Simulation summary

PBEsol gives Hf_Ta in TaWN2 (Pmm2) (substitution level 1/8) a density of states within about 0.4 eV of the Fermi energy of 0.363 states/eV per atom.
PBE gives Li_Mg in MgIn3 (Pm-3m) (substitution level 1/8) (remark: doubtful) a density of states within about 0.4 eV of the Fermi energy of 0.429 states/eV per atom.
r²SCAN gives SnGe (P-3m1) a density of states within about 0.4 eV of the Fermi energy of 0.048 states/eV per atom.
r2SCAN+rVV10 predicts that neutral Pd_Si (site 2 of 2) in dipalladium silicide (Pd2Si) (P31m) (supercell size: 27 atoms) has a density of states within about 0.4 eV of the Fermi energy of 0.356 states/eV per atom.
LDA predicts that Mg12CdAgIn2 (I4/mmm) has a density of states within about 0.4 eV of the Fermi energy of 0.391 states/eV per atom.
PBEsol gives neutral Mg_Sn in half-Heusler MgCuSn (supercell size: 24 atoms) (remark: doubtful) a density of states within about 0.4 eV of the Fermi energy of 0.306 states/eV per atom.
PBEsol gives Sb_Sn in IrSn2 (Fm-3m) (12.5% Sb doping) a density of states within about 0.4 eV of the Fermi energy of 0.321 states/eV per atom.
PBE predicts that neutral V_Mo (12-fold site) in Mo3B2 (P4/mbm) (supercell size: 30 atoms) has a density of states within about 0.4 eV of the Fermi energy of 0.510 states/eV per atom.